Calculated properties

PW91+U run on wurtzite zinc monosulfide in P6₃mc, (112̄0)-oriented surface, 3.8 Å film finished: electron affinity = 3.3 eV; vs lab value: ZnS (zincblende, F-43m): electron affinity = 3.9 eV
PBE+D3(BJ) run on ordered InSe₀.₅S₀.₅ in R3m, nanosheet, 1 layer (remark: doubtful) finished: electron affinity = 4.5 eV
PBEsol run on hexagonal lanthanum trichloride, (0001)-oriented surface, 4.3 Å film finished: electron affinity = 3.4 eV
PBEsol run on ordered Si₀.₅Ge₀.₅O₂ in Cmmm, (100)-oriented surface, 9.2 Å film finished: electron affinity = 5.6 eV
PBE run on potassium sodium telluride KNaTe in Pnma, (001)-oriented surface, 14.1 Å film finished: electron affinity = 1.7 eV
PBE run on hexagonal zinc telluride in P6₃mc, (112̄0)-oriented surface, 8.7 Å film finished: electron affinity = 3.4 eV; vs lab value: ZnTe (cubic, F-43m): electron affinity = 3.5 eV
HSE06@PBE run on GaAl2As3 in I-4m2, (100) surface, 4.0 Å film finished: electron affinity = 3.5 eV
HSE06@PBE run on ordered GeS₀.₄Te₀.₆ in Cm, (010)-oriented surface, 4.0 Å film finished: electron affinity = 3.3 eV